{"compound": "amorphous HfO2 with 6.7 OH per nm²", "system": "reaction [I]* + HfCl4 → Cl* + [I]HfCl3 at a full inhibitor layer of iodoethane (bound by EtI → C2H5* + I*; 1.7 per nm²), 1.19 nm² cell, gas at 10 Pa", "method": "transition-state theory on rev-vdW-DF2//r²SCAN+rVV10", "remark": "not checked against measurements; no saddle was found; one patch of a glass that a learned potential made; the adsorbed product is only the whole precursor, with a bridging ligand; the products lie above the transition state; with estimated vibrations", "log10 of the net turnover frequency in s⁻¹ at 150 °C, neglecting competing reactions": -11.8, "log10 of the net turnover frequency in s⁻¹ at 250 °C, neglecting competing reactions": -6.9, "log10 of the net turnover frequency in s⁻¹ at 350 °C, neglecting competing reactions": -5.0}
{"compound": "polar orthorhombic (Pca21) ZrO2 with Ga on 6.25% of the cation sites and compensating vacancies on 1.56% of the O sites", "system": "(111) film at -1% biaxial strain, one quasi-random Zr30Ga2O63 cell, single domain, axis 1 the long one and 3 along the polarization as counted from fluorite", "method": "DFT-LDA", "remark": "not checked against measurements; the polar phase is strongly distorted", "stiffness tensor element c11 [GPa]": 340, "stiffness tensor element c22 [GPa]": 404, "stiffness tensor element c33 [GPa]": 410, "stiffness tensor element c23 [GPa]": 143, "stiffness tensor element c13 [GPa]": 139, "stiffness tensor element c12 [GPa]": 161}
{"compound": "amorphous InGaZnO4 of low density (5.24 g/cm³)", "system": "Ga atom (with a share of the trapped electrons; neighbours O at 1.87, 1.88 and 1.92 Å; nearest metal Ga at 2.57 Å; 1.5 Å from the defect) at an O vacancy (charge 0; the missing O was bonded to 2 Ga and 2 Zn; nearest metals Ga at 1.5 Å, Ga at 1.6 Å, Zn at 2.5 Å, Zn at 3.3 Å and Zn at 3.6 Å)", "method": "HSE06 on r²SCAN geometries", "remark": "such values missed their lab check; a learned potential made the glass", "NQCC C_Q for Ga-71 [MHz]": 21.6, "quadrupolar asymmetry parameter ηQ": 0.70}
{"compound": "zinc-blende GaP", "space_group": "F-43m", "system": "interstitial Mg, in the lowest form on its migration path", "method": "GGA-PBEsol", "remark": "not checked against measurements", "elastic dipole P at charge +2, Fermi level at the valence band maximum, with Pij = P δij (positive for expansion of the host) [eV]": 10.7}
{"compound": "clean molybdenum (110) surface", "system": "MoCl5 adsorbed on a full inhibitor layer of C6H6 (bound by C6H6 → C6H5* + ½ H2; 2.6 per nm²), less one molecule per cell,, surface cell area 1.54 nm²", "method": "optB88-vdW//r²SCAN+rVV10", "remark": "not checked against measurements", "molecular adsorption energy (negative if bound) [eV]": -5.97}
{"compound": "NH2/H:4H-SiC(0001), with each top-layer Si bonded to a single H", "system": "non-dissociative adsorption, θ = 1.02 nm⁻²", "method": "HSE06-D3//r²SCAN+rVV10", "remark": "not checked against measurements; at best metastable, as a reacted form is lower in r2SCAN+rVV10", "adsorption energy, negative when adsorption is favourable [eV]": -0.14}
{"compound": "one Al atom on free-standing monolayer 1H-TaS2 with two S vacancies, one in each face and as close as they can be", "method": "r²SCAN+rVV10 on rev-vdW-DF2 geometries", "remark": "not checked against measurements; noisy, as this method makes the sheet falsely magnetic", "penetration barrier through the sheet from the landing site [eV]": 2.15}
{"compound": "wurtzite GaN", "space_group": "P63mc", "system": "interstitial Au, in its lowest form at each charge", "method": "DD-r²SCAN", "remark": "not checked against measurements", "relaxation volume ΔV_rel of the +2 charge state, Fermi energy at the valence band edge [Å³]": 24.4, "Ω_rel for q = +2 with EF at the conduction-band minimum [Å³]": 36.5, "dE_f/dε_∥ ((001) biaxial strain, tension positive, charge state +2, EF = E_VBM) [meV/%]": -530, "rate of change of the formation energy with uniaxial-stress tensile strain along [100], q = +2, Fermi energy at the valence band edge, lowest value over orientations [meV/%]": -204, "max ∂E_form/∂ε for [100] uniaxial stress, tension positive, maximum taken over orientations, charge state q = +2, εF = VBM [meV/%]": -127}